In2TeSe4 (space group No. 87) was studied in r²SCAN+rVV10, where its shear modulus equals 18 GPa and its Young's modulus equals 44 GPa.
Pd5SnTe2 (space group I4/mmm) was studied in r²SCAN, where its shear modulus equals 28 GPa and its Young's modulus equals 67 GPa.
Al3Au7Ca2 (space group No. 10) was studied in linear response in r²SCAN, where its electron-phonon interaction constant λ equals 0.88.
Within r²SCAN, Pd3NiSi4 (space group No. 11) is found to have a calculated density of 7.22 g/cm^3, an energy above the convex hull of competing phases of 37 meV atom⁻¹, an atomization energy per atom of 4.93 eV/atom and a DOS at the Fermi level of 0.26 per eV per atom.
V6Au11O26 (space group No. 2) was studied in r²SCAN+U, where its shear modulus equals 17 GPa and its Young's modulus equals 46 GPa.
Within HSE06+D3, NaSnI3 (space group Cmc21) (remark: with a line 89% as strong at 118 cm⁻¹) is found to have a HSE06 frequency of the most intense IR mode of 85 1/cm.
Bi2Mn2Ra2O (space group No. 194) was studied in r²SCAN+rVV10, where its calculated density equals 7.88 g/cm^3, its energy above the convex hull of competing phases equals -32 meV atom⁻¹ and its atomization energy per atom equals 3.78 eV/atom.
The (230) facet of AlMg2SbN4 (space group No. 31) was studied in r²SCAN, where its surface energy per unit area equals 1.60 J m-2.